Calculated properties

Compound	Symmetry	Case	Theory	Remark	Result
isolated neutral C–Si atom pair	-	ΔE = E$_{pair}$ − ΣE_atom, lowest electronic state identified	scalar-relativistic CCSD(T)	not checked against measurements	E$_{int}$ at R = 0.3 Å 919.4 eV; E$_{int}$ at R = 0.35 Å 640.4 eV; E$_{int}$ at R = 0.4 Å 454.4 eV; E$_{int}$ at R = 0.45 Å 328.7 eV; E$_{int}$ at R = 0.5 Å 242.4 eV; E$_{int}$ at R = 0.6 Å 139.8 eV
zinc blende InP	F-43m, no. 216	Sn at an interstitial site (Sn$_{i}$), in the lowest-lying minimum on its diffusion path	GGA-PBEsol	a rival form or path lies close; the same calculation in r2SCAN missed its lab check	principal value of the isotropic elastic dipole tensor, P, for q = +2 and E$_F$ = E$_{VBM}$ (positive = expansive) 14.8 eV
dissociative electron attachment to gas-phase RhOBr$_2$ yielding O⁻ and RhBr$_2$	-	-	r2SCAN-D4//ωB97X-D3(BJ)	not checked against measurements	E$_{th}$ (thermochemical, 0 K) 2.64 eV
a-GeS$_2$	-	reaction S-S + HF → S-F + H-S of one molecule with one S-S bond, lowest identified by screening such bonds	rev-vdW-DF2 on r2SCAN+rVV10 geometries	the same calculation in r2SCAN+rVV10 missed its lab check on reaction energies; a learned potential made the glass	reaction energy relative to the gas-phase molecule and the pristine glass (negative = exothermic) 0.82 eV
Ga dangling bond (backed by two Sb and one O) with added H near the interface of Al2O3 on Ga-terminated GaSb(001)	-	GaSb side, 0.0 Å from interface 1, i.e. the upper (001) face of GaSb with cation termination meeting Al$_2$O$_3$	HSE06 hybrid DFT	one site in one model; a lower structure may be missing; not checked against measurements	binding energy (positive if bound) relative to interstitial H 7.5 Å into the GaSb (Fermi level at the VBM of GaSb) 1.28 eV; binding energy (positive if bound) relative to interstitial H 7.5 Å into the GaSb (Fermi level at mid-gap of GaSb) 1.81 eV; binding energy (positive if bound) relative to interstitial H 7.5 Å into the GaSb (Fermi level at the CBM of GaSb) 1.43 eV
(0001) face of beta-Si$_3$N$_4$ carrying 6.0 NH$_2$ and 6.0 NH groups per square nanometer	-	etch step (*N)2(*NH)SiBr + HF(g) → (*N)2(*NH)SiF + HBr(g) (HF replacing Br), computational cell spanning 1.50 nm² in the surface plane	r2SCAN+rVV10	charges from the smooth valence density	Bader effective charge of the reacting Si atom at the reaction's saddle point 2.95 e; Bader effective charge of the reacting Br atom at the reaction's saddle point -0.72 e; Bader effective charge of the reacting F atom at the reaction's saddle point -0.82 e; Bader effective charge of the reacting H atom at the reaction's saddle point 0.71 e
clean (001) surface of silicon with 2×1 periodicity	-	reaction AsH3(g) → AsH2* + H* (dissociative adsorption; AsH2 goes to the Si atom and H to the C atom) at the two atoms of one dimer (bare Si and bare C), cell cross-section 2.36 nm² parallel to the surface	transition-state theory on r2SCAN+rVV10	this method missed its lab check on barriers	log10(rate/s⁻¹) per free site from the gas at 1 Torr, 400 °C 3.0; log10(rate/s⁻¹) per free site from the gas at 1 Torr, 600 °C 3.0; log10(rate/s⁻¹) per free site from the gas at 1 Torr, 800 °C 3.0; log10(rate/s⁻¹) per free site from the gas at 1 Torr, 1000 °C 3.1; log10 of the rate constant in s⁻¹ from the adsorbed state at 400 °C 8.3; log10 of the rate constant in s⁻¹ from the adsorbed state at 600 °C 9.3
bond cleavage in isolated W(CF$_3$)F$_5$⁻ giving WF$_5$⁻ + CF$_3$	-	-	ωB97M-V//ωB97X-D3(BJ)	not checked against measurements	D(0 K) 3.19 eV